First-principles data

formula, space group, system, functional, average outward displacement of the defect's nearest neighbors [Å], maximum displacement of a host atom from its unrelaxed position [Å]
LiCuAl2Se4, "I-42m, tetragonal", "neutral lithium monovacancy (V_Li), 32-atom cell", r²SCAN, -0.111, 0.111
TaFe4In, "F-43m, cubic", "neutral indium on the iron site (In_Fe), 24-atom cell", r²SCAN, 0.086, 0.093
Sc6Se5S, C2/m, "neutral Sc-on-Se antisite (site 2 of 3), 36-atom cell", r²SCAN, -0.031, 0.502
Ca2Ni3ZnSi4, "P-4m2, tetragonal", "neutral silicon monovacancy (V_Si) (site 1 of 3), 30-atom cell", r²SCAN, -0.028, 0.121
BaZnIn6, "P4/mmm, tetragonal", "neutral indium monovacancy (V_In) (next to 5 In), 32-atom cell", r²SCAN, -0.377, 0.597
Mn3Sn2S2, R-3m, "neutral S vacancy, 28-atom cell", GGA-PBEsol, -0.029, 0.147
Ga3Al2BAs6, "P3m1, trigonal", "neutral boron on the gallium site (B_Ga) (site 1 of 3), 48-atom cell", r²SCAN, -0.245, 0.296
Mg5Y, R32, "neutral Mg vacancy (next to 9 Mg and 3 Y), 24-atom cell", r²SCAN, -0.033, 0.375